Computed values

PBEsol predicts that tetragonal CoMnSe4Zn2 in P-42m (remark: doubtful) has a lowest Γ-point phonon frequency excluding acoustic modes (imaginary reported as negative) of 57.69 cm-1. r2SCAN predicts that TiVO4 in Pnc2 has a cell volume per atom of 9.9 Å^3/atom.